Computed values

Compound & Space group & Case & Functional & Formation energy per atom [eV per atom] \\
\hline
LaAl$_{3}$Te$_{6}$ & P6$_{4}$22, No. 181 & - & r2SCAN+rVV10 & -0.82 \\
WBO4 & I41/amd & - & r2SCAN+U & -2.31 \\
IrSbP & P2$_{1}$/c, No. 14 & - & DFT-r2SCAN & -0.64 \\
CrGeO$_{3}$(OH) & P2$_{1}$, No. 4 & - & DFT-r2SCAN & -1.84 \\
MgNi$_{2}$Pd$_{9}$Te$_{2}$ & P4/mmm, No. 123 & - & DFT-PBEsol & -0.25 \\
MgSn3As2Br2 & P-3m1 & - & r2SCAN+rVV10 & -0.66 \\
ZrNbTe$_{5}$ & Cmcm, No. 63 & no spin & r2SCAN+rVV10 & -0.67 \\
FeRhAl$_{2}$ & P4/nmm, No. 129 & - & DFT-r2SCAN & -0.66 \\
Sc$_{2}$SiTe$_{5}$ & C2/m, No. 12 & - & r2SCAN+rVV10 & -0.93 \\
ZrZnBi2 & C2/m & - & r2SCAN+rVV10 & -0.26 \\
NiTi$_{6}$N$_{7}$ & P2$_{1}$/m, No. 11 & - & DFT-r2SCAN & -1.64 \\
TiNb$_{2}$O$_{4}$ & P1, No. 1 & - & r2SCAN+U & -2.71 \\
RhTaMoO$_{7}$ & P2$_{1}$2$_{1}$2, No. 18 & - & r2SCAN+rVV10 & -2.18 \\
SrScRhS$_{4}$ & P2$_{1}$/m, No. 11 & - & DFT-r2SCAN & -1.65 \\
Cr$_{2}$C & P$\bar{3}$m1, No. 164 & no spin & DFT-r2SCAN & 0.12 \\
AuTaWTe$_{5}$ & P$\bar{1}$, No. 2 & - & r2SCAN+rVV10 & -0.17 \\